crystal  space group  functional  incompressibility [GPa]
rhombohedral GaInSeTe  R3m  PBE+D3(BJ)  27
monoclinic Zn8Cd2TeS5Se4  Pm  Stillinger-Weber (force field)  76
orthorhombic NbTi3Si8  Amm2  MACE-MPA-0 (machine-learned potential)  152
monoclinic Ga3Al3As4Sb2  Cm  PET-OMat-S (machine-learned potential)  57
WHfO4  Pmmm  PET-MAD-S 1.6 (machine-learned potential)  248
rhombohedral ScSbSe2Te  R3m  DFT (LDA)  44
monoclinic Zn3Mg2O5  Cm  MACE-MPA-0 (machine-learned potential)  124
tetragonal Zn4MgO5  I-4  DFT-PBEsol  139
rhombohedral AlSc3O6  R3  rigid-ion Morse (force field)  220
tetragonal NiFe2Ru  P4/mmm  DFT-PBE  149
trigonal NiPdCo  P3m1  PET-OMat-S (machine-learned potential)  182
monoclinic GaIn3Te2Se2  Cm  PET-OMat-S+D3(BJ) (machine-learned potential)  26
VMnAlC  P-6m2  PET-OMat-S (machine-learned potential)  156
LiBeIrCu  F-43m  SevenNet-l3i5 (machine-learned potential)  193
cubic ZnMgY4Se8  F-43m  DFT-PBE  53
Ti3CrN4  C2/m  SevenNet-0 (machine-learned potential)  236